Computed values

Calculations on a neutral missing barium atom (v_Ba) in Pt5Ba6Te16 (space group C2/m) (Ba-rich) with r2SCAN yield an E_form of 5.21 eV. With r2SCAN, we obtain for a neutral missing oxygen atom (v_O) in TiGeO4 (space group P2/c) (O-rich) an E_form of 4.57 eV. With r2SCAN, we obtain for a neutral missing oxygen atom (v_O) in Ac2NaSbO6 (space group P2_1/c) (O-rich) an E_form of 4.61 eV. Calculations on a neutral missing oxygen atom (v_O) in Ni4Cu3NdO12 (space group Im-3) (O-rich) with r2SCAN yield an E_form of 1.91 eV. With r2SCAN, we obtain for a neutral missing oxygen atom (Va_O) in V4CoLiO8 (space group R3m) (O-rich) an E_form of 5.19 eV. Calculations on a neutral missing selenium atom (v_Se) in spinel Sc2CdSe4 (Se-rich) with r²SCAN+rVV10 yield an E_form of 3.07 eV. With r2SCAN, we obtain for a neutral missing oxygen atom (v_O) in ordered In1.75Ga0.25O3 (space group C2/c) (O-rich) an E_form of 4.01 eV. Calculations on a neutral missing silver atom (v_Ag) in NbAg3Se4 (space group P-43m) (Ag-rich) with r²SCAN+rVV10 yield an E_form of 0.89 eV. Calculations on a neutral missing oxygen atom (v_O) in cubic double perovskite OsBa2NaO6 (O-rich) with r2SCAN yield an E_form of 2.29 eV. Calculations on a neutral missing oxygen atom (v_O) in TaZrBa2O6 (space group Fm-3m) (O-rich) with r2SCAN yield an E_form of 7.05 eV. Calculations on a neutral missing oxygen atom (v_O) in Ag24Si7BO32 (space group R3) (O-rich) with r2SCAN yield an E_form of 0.06 eV. Calculations on a neutral missing oxygen atom (v_O) in Nb36O37 (space group Cmmm) (O-rich) with r2SCAN yield an E_form of 1.67 eV. With r2SCAN, we obtain for a neutral Cu vacancy in Y4CuAu3Si4 (space group P63/mmc) (Cu-rich) an E_form of 1.46 eV. With r²SCAN+rVV10, we obtain for a neutral Se vacancy in InGeSe3 (space group P-31m) (Se-rich) an E_form of 1.57 eV. Calculations on a neutral N vacancy in Ta29AsN50 (space group Amm2) (N-rich) with r2SCAN yield an E_form of 0.76 eV. With r²SCAN+rVV10, we obtain for a neutral missing copper atom (v_Cu) in InCuSi2As4 (space group I-4) (Cu-rich) an E_form of 0.66 eV. With r2SCAN, we obtain for a neutral Pt vacancy in Pt3Cd7 (space group Imm2) (Pt-rich) an E_form of -0.07 eV. With r2SCAN, we obtain for a neutral missing oxygen atom (v_O) in TaTiBa2O6 (space group Fm-3m) (O-rich) an E_form of 6.82 eV. With r2SCAN, we obtain for a neutral N vacancy in LiB3N (space group P-3m1) (N-rich) an E_form of 4.85 eV. Calculations on a neutral Ni vacancy in TaNi13Pd2Al4 (space group P4/m) (Ni-rich) with r2SCAN yield an E_form of 1.56 eV. With r²SCAN+rVV10, we obtain for a neutral S vacancy in Sr3Cd2As2S2 (space group R-3m) (S-rich) an E_form of 5.34 eV. With r2SCAN, we obtain for a neutral O vacancy in Pb3CuRu4O14 (space group R-3m) (O-rich) an E_form of 0.85 eV. With r²SCAN+rVV10, we obtain for a neutral missing sulfur atom (v_S) in PdBaS2 (space group I4_1/amd) (S-rich) an E_form of 3.02 eV. Calculations on a neutral missing nitrogen atom (v_N) in TiCa4N4 (space group P-1) (N-rich) with r2SCAN yield an E_form of 3.35 eV. Calculations on a neutral missing silver atom (v_Ag) in Ta2Ag3Cs6SbTe8Se4 (space group Fddd) (Ag-rich) with r²SCAN+rVV10 yield an E_form of 1.12 eV. Calculations on a neutral Te vacancy in Sr3CuSbTe2 (space group P63/mmc) (Te-rich) with r²SCAN+rVV10 yield an E_form of 4.53 eV. Calculations on a neutral missing selenium atom (v_Se) in WCs3AsSe3 (space group Pnma) (Se-rich) with r2SCAN yield an E_form of 3.39 eV. With r2SCAN, we obtain for a neutral missing boron atom (v_B) in Ca4EuO(BO3)3 (EuCOB) (space group Cm) (B-rich) an E_form of 8.78 eV. Calculations on a neutral missing tellurium atom (v_Te) in YCa4SbTe4 (space group I4/m) (Te-rich) with r²SCAN+rVV10 yield an E_form of 4.54 eV. Calculations on a neutral Se vacancy in TlNdSe2 (space group R-3m) (Se-rich) with r2SCAN yield an E_form of 4.27 eV. With r2SCAN, we obtain for a neutral N vacancy in TiSnBO3N (space group P3) (N-rich) an E_form of 8.16 eV. With r2SCAN, we obtain for a neutral missing indium atom (v_In) in In15Au17Zr16 (space group I-43m) (In-rich) an E_form of 3.31 eV.